At the DFT (PBEsol) level, a cluster of 3 Co atoms on Si(100)-(2×1) whose dimers each bear one NH2 group and one H atom, with the NH2 groups confined to one side of the row (most stable structure found, including reactions with the surface) (remark: the same calculation in r2SCAN+rVV10 missed its lab check; may include a change of the surface itself; an atom lies within the surface; it reacts with the surface, and a lower structure may well be missing) shows an energy per atom relative to the bulk metal of 0.63 eV and a binding energy per atom against free atoms (positive if bound) of 5.19 eV.
According to HSE06 on r2SCAN geometries, heavily carbon-doped SiGe (F-43m, 1.5×10²¹ dopant atoms/cm³ on 6.25% of the germanium sites) (ordered alloy supercell, periodic charge-neutral doping, pristine r2SCAN lattice constants, SOC not included) (remark: not checked against measurements; other states lie between the host-like edges) has a theoretical gap between the doped cell's filled and empty bands (at the sampled k-points) of 0.958 eV.
According to r2SCAN+rVV10, Au_2 cluster adsorbed on Ti(0001) (lowest-energy isomer identified, without surface reaction) (remark: this method missed its lab check; the slab's magnetism may be an artefact) has a binding energy per atom against isolated adatoms (positive if bound) of 0.06 eV, an energy to detach one atom as an isolated adatom of 0.12 eV, an energy per atom relative to the bulk metal of -0.67 eV and a binding energy per atom against free atoms (positive if bound) of 4.49 eV.
According to HSE06 + Boltzmann transport with a constant relaxation time, Li2 Sr3 (P4_2/mnm) (structure optimized with r2SCAN) (remark: the same calculation in r2SCAN missed its lab check on Hall coefficients for a constant mean free path; the structure isn't fully relaxed; the mean Hall coefficient's sign depends on the scattering that is assumed) has an ordinary weak-field Hall coefficient at 295 K (negative if electron-like) (field along a) of 4.66 ×10⁻¹⁰ m³/C, an ordinary weak-field Hall coefficient at 295 K (negative if electron-like) (field along c) of -9.49 ×10⁻¹⁰ m³/C and an ordinary weak-field Hall coefficient at 295 K (negative if electron-like) (averaged over directions) of -0.058 ×10⁻¹⁰ m³/C.
According to HSE06 (partly with r2SCAN force constants) + T-matrix and Boltzmann transport, Cu on Al's site in alpha-Al2O3 (R-3c) (neutral, 2 unpaired electrons, 1e20 defects/cm³, averaged over directions) (remark: the same calculation in r2SCAN missed its lab check; leaves out scattering by the defect's spin or reorientation) has a lattice thermal conductivity at 300 K (with only the defect's mass change) of 33.5 W/(m K) and a lattice thermal conductivity at 300 K (with only the defect's force-constant change) of 36.5 W/(m K).
According to scalar-relativistic r2SCAN, an isolated pair of neutral Cr and La atoms (lowest electronic state found, spin-unrestricted) has an expectation value of S² (0.3 Å apart) of 0.75, an expectation value of S² (0.35 Å apart) of 0.75, an expectation value of S² (0.4 Å apart) of 1.76, an expectation value of S² (0.45 Å apart) of 0.75, an expectation value of S² (0.5 Å apart) of 0.77 and an expectation value of S² (0.6 Å apart) of 0.76.
According to r2SCAN with half a core hole, an O atom (neighbours Ga at 1.86 Å (which has 5 O), Ga at 1.87 Å (3 O), Zn at 1.95 Å (5 O); 3.23 Å from the defect) at an O vacancy (charge 0; the missing O was bonded to 1 In, 2 Ga and 1 Zn; nearest metals Ga at 1.5 Å, Zn at 1.7 Å, Ga at 2.4 Å, In at 2.5 Å and In at 3.5 Å) in InGaZnO4 quenched into the amorphous state at 270 K ps⁻¹ (broadening of 1 eV, energy axis shifted so the ZnO peak matches experiment) (remark: such values missed their lab check; a learned potential made the glass) has an onset of the O K-edge absorption (where the cross-section reaches 0.25 Mb) of 532.44 eV, a centroid of the O K-edge absorption (over 528 to 548 eV) of 539.01 eV, a peak energy of the O K-edge absorption (1st of 2 peaks) of 535.4 eV and a peak energy of the O K-edge absorption (2nd of 2 peaks) of 539.6 eV.
At the RPBE ΔSCF on r2SCAN+rVV10 geometries level, an F atom (bonded to 3 Ru of the surface) of reacted SF4 (split into F3S (on Ru) and F (on Ru)) on bare (0001)-oriented ruthenium surface (at a coverage of 0.99/nm²) (remark: its lab check passed, but had no case like this; other products may be lower) shows a core-level F 1s binding energy (from the Fermi level, calibrated to one measured line) of 683.12 eV.
According to PBE0-D3(BJ)//ωB97X-D3(BJ), the SeOF2 + F channel of gas-phase SeOF3 dissociation (remark: not checked against measurements) has a bond dissociation energy at 0 K of 0.94 eV.
According to harmonic transition-state theory on optB88-vdW//rev-vdW-DF2, the formation of AlCl* and N(CH3)2* from Al(N(CH3)2)Cl* on the Al-terminated (110) facet of γ-phase TiAl (remark: the same calculation in rev-vdW-DF2 missed its lab check on barriers) has a log10 of the forward rate constant in s⁻¹ (200 °C) of 4.0, a log10 of the forward rate constant in s⁻¹ (300 °C) of 5.6, a log10 of the forward rate constant in s⁻¹ (400 °C) of 6.8 and a log10 of the backward rate constant in s⁻¹ (300 °C, per site at unit coverages) of 9.0.
According to r2SCAN+rVV10, the reaction SiMe2(NMe2)2 → SiMe2(NMe2)* + NMe2* (with further changes of bonds; SiMe2(NMe2)2 = bis(dimethylamino)dimethylsilane) on bare C54-TiSi2(001) (1.57 nm² cell) (remark: this method missed its lab check on barriers; a lower path may exist; other bonds change too; the slab has a lower form) has an activation barrier (from the adsorbed state) of 0.47 eV and a transition-state energy (relative to the separated reactants) of -0.81 eV.
At the LAK on r2SCAN geometries level, a Zn atom (bonded to 4 O; 3.09 Å from the defect) at an O vacancy (charge +2; the missing O was bonded to 1 In, 1 Ga and 1 Zn; nearest metals In at 2.2 Å, Zn at 2.3 Å, Ga at 2.8 Å, Zn at 3.1 Å and Zn at 3.4 Å) in amorphous oxide with a metal composition of In:Ga:Zn = 1:1:4 (remark: such values missed their lab check; a learned potential made the glass; the sign means little, as η is near 1) shows a quadrupole coupling C_Q of ⁶⁷Zn of 19.4 MHz.
According to r2SCAN on r2SCAN+rVV10 geometries, the reaction B-C + HF → B-F + H-C of one molecule with one B-C bond in amorphous SiBCN with 8 at.% H (Si28B24N54C8H10 model) (lowest identified by screening such bonds) (remark: barely checked against measurements; the glass is a bond-switching model; this glass's gap and easiest reactions may be those of defects; probably about 0.2 eV too low, to judge by coupled cluster on molecules; the molecule may have easier ways to react) has a transition-state energy (relative to the free gas and the empty glass) of 0.22 eV.
According to r2SCAN meta-GGA, NiSi (MnP prototype), (011) twin boundary, F interstitial (ground-state solute position, one solute per 0.66 nm² of boundary) has a shortest F-Si distance from the solute of 1.63 Å, a shortest F-Ni distance from the solute of 2.02 Å, a Bader charge of the F solute of -0.92 e and a Voronoi volume of the F solute of 12.1 Å³.
According to ωB97M-V//ωB97X-D3(BJ), the gas-phase dissociation AlH2(OtBu)⁺ → AlH2 + OtBu⁺ (rearranged) (remark: not checked against measurements) has a dissociation energy at 0 K of 1.61 eV.
According to r2SCAN molecular dynamics, one impact of a neutral 6.8 eV Xe atom on clean (111)-oriented platinum surface (incident axis tilted 45° from the surface normal, two top-layer Pt atoms 1.30 and 0.93 Å off axis, slab T = 0 K, depth from the top host atom (+ below, − above)) (remark: one trajectory, not a mean) has a gain in potential energy (at 403.5 fs) of 1.01 eV.
At the ωB97M-V//ωB97X-D3(BJ) level, the gas-phase dissociation Zn(tBu)⁻ → Zn + tBu⁻ (remark: not checked against measurements) shows a dissociation energy at 0 K of 1.22 eV.
According to RPBE//rev-vdW-DF2, the reaction OSiO* → SiO* + O* on Mo(110) has an activation barrier from the adsorbed reactant of 0.10 eV.
At the RPBE//rev-vdW-DF2 level, an adlayer of SiH3 on Sc/Si-terminated ScSi(010) (axes c < a < b) (1.16 nm² cell) (remark: not checked against measurements; at best metastable in rev-vdW-DF2) shows a mean formation energy per adsorbate (8.6 per nm², against SiH4(g) and H2(g)) of 0.30 eV.
According to HSE06-D3(BJ)//r2SCAN+rVV10, the reaction O-H* + SiH2(NEt2)2 → O-SiH2(NEt2)* + HNEt2 (first ligand exchange) on a-SiO2 with 4.1 OH/nm² (lateral cell area of 1.45 nm²) (remark: r2SCAN+rVV10 missed its lab check on barriers; a higher saddle may lie on the way; one patch of a glass that a learned potential made) has an activation barrier (from the adsorbed state) of 0.22 eV, a transition-state energy (relative to the separated reactants) of -1.05 eV and an overall barrier (largest rise from any state to a later one, desorption included) of 0.27 eV.
At the r2SCAN meta-GGA level, an In atom (bonded to 6 O at 2.01 to 2.55 Å) in amorphous indium-gallium oxide (1:2 In:Ga) (defect-free, melt-quenched sample 1) (remark: such values missed their lab check, which had only other elements; a learned potential made the glass) shows a quadrupole coupling C_Q of ¹¹⁵In of -238 MHz and a field-gradient asymmetry η of 0.86.
At the r2SCAN+rVV10 level, the reaction MoO2Cl2 → MoO2Cl* + Cl* at a full inhibitor layer of trimethoxy(propyl)silane (bound by Si(nPr)(OMe)3 + H* → SiC5H13O2* + CH4O; 2.5 per nm²), less one molecule per cell, on a-HfO2 (6.7 OH/nm²) (slab cell with a surface area of 1.19 nm²) (remark: not checked against measurements; one patch of a glass that a learned potential made) shows a reaction energy (from the separated reactants to the adsorbed products) of -1.50 eV.
At the r2SCAN+rVV10 level, a surface Ir atom (bonded to 9 Ir, and to Si of the adsorbate; 1.2 Å below the adsorbate-free surface's top heavy atom) beside reacted SiH2I2 (split into HISi (on Ir and O), OH (with O from the slab, with no bond to the surface) and I (on Ir)) on (2×2)-O_fcc/Ir(111) at θ_O = 0.25 (at a coverage of 0.98/nm²) (remark: other products may be lower) shows a shortest bond length Ir-Ir of 2.66 Å, a longest bond length Ir-Ir of 2.76 Å and a bond length Ir-Si (to the adsorbate) of 2.30 Å.
At the HSE06 hybrid DFT level, Zr-site Bi in monoclinic zirconia (most stable configuration of each charge state) (remark: not checked against measurements) shows a relaxation volume (charge +1, Fermi level at the valence band top) of 3.0 Å³, a relaxation volume (charge +1, Fermi level at the conduction band bottom) of 2.4 Å³, a slope of the formation energy with tensile biaxial strain in the (001) plane (charge +1, Fermi level at the valence band top) of 21 meV/% and a slope of the formation energy with tensile strain under uniaxial stress along [100] (charge +1, Fermi level at the valence band top) of 22 meV/%.
At the rev-vdW-DF2 level, HF/IrSi(011), Si-terminated, axes b < a < c (remark: this method missed its lab check on binding energies) shows a harmonic free energy of adsorption at 10 Pa (200 °C) of 0.62 eV, a harmonic free energy of adsorption at 10 Pa (300 °C) of 0.81 eV and a harmonic free energy of adsorption at 10 Pa (400 °C) of 1.00 eV.
At the harmonic transition-state theory on r2SCAN+rVV10//rev-vdW-DF2 level, the reaction Rh(EtCp)(cod)* → Rh(cyclo[C(CHCH3)CHCHCHCH])(cod)* + H* on Rh(111) precovered with 1.3 (EtCp) per nm² (1.57 nm² cell, cod: 1,5-cyclooctadiene) (remark: the same calculation in rev-vdW-DF2 missed its lab check on clean surfaces' barriers; the slab's lower magnetic state isn't used; may be too fast, as any rise to the separated fragments isn't counted) shows a log10 of the forward rate constant in s⁻¹ (200 °C) of 11.3, a log10 of the forward rate constant in s⁻¹ (300 °C) of 11.6 and a log10 of the forward rate constant in s⁻¹ (400 °C) of 11.9.
According to HISS, near-interfacial V_O in a stack of nitrided SiO2 on the polar basal planes of 4H-SiC (in a-SiO2 at a distance of 4.3 Å from interface 2, where the 4H-SiC (000-1) C face meets nitrided SiO2, at a position bonded to 2 Si) (remark: one site in one model; not converged with the cell's size; the same calculation in HSE06 missed its lab check) has a transition level above valence band of 4H-SiC (+2/0) of 0.45 eV.
At the r2SCAN+rVV10 level, a fully strained (unrelaxed in-plane) epitaxial Ni layer on Au(111) (remark: this method missed its lab check on wetting) shows an energy per atom to add monolayer 3 from the unstrained bulk metal of 0.52 eV.
At the scalar-relativistic MP2 level, a two-atom system of uncharged Y and Zr in free space (lowest-energy electronic solution found, vs. two non-interacting atoms) (remark: not checked against measurements) shows an interaction energy (0.3 Å apart) of 9667.2 eV, an interaction energy (0.5 Å apart) of 2355.7 eV, an interaction energy (0.6 Å apart) of 1289.3 eV, an interaction energy (0.7 Å apart) of 773.1 eV, an interaction energy (0.8 Å apart) of 487.8 eV and an interaction energy (0.9 Å apart) of 312.8 eV.
According to r2SCAN+rVV10//PBE0-D3(BJ), the gas-phase reaction CH3CH(CH3)OH → CH3CHCH2 + H2O (remark: the same calculation in ωB97M-V missed its lab check on main-group barriers) has an activation enthalpy at 298 K (one step) of 246.6 kJ/mol.
According to r2SCAN+rVV10, the reaction Si-C + NH3 → Si-NH2 + H-C of one molecule with one Si-C bond in amorphous SiOCN with 11 at.% H (Si40O40N18C10H14 model) (at a single typical bond 1.88 Å long, where the attacked Si has 2 Si–O, 1 Si–N and 1 Si–C bonds and the leaving C has 2 C–H and 2 C–Si bonds, the reacting one at 106°, 106° and 129° to the others) (remark: not checked against measurements; the glass is a bond-switching model) has an energy of the molecule beside the bond before it reacts (relative to the free gas and the empty glass) of -0.05 eV.
At the rev-vdW-DF2//r2SCAN+rVV10 level, the removal of one surface atom as Cu(g) on O-adsorbed Cu(100) (θ = 11.8 O/nm², initially adsorbate-free surface) (A = 1.01 nm² per surface cell) (remark: not checked against measurements; a rebuilt layer, which a real surface needn't reach; an upper bound) shows a removal energy (at the easiest site found, with any ligands taken from the surface) of 3.67 eV.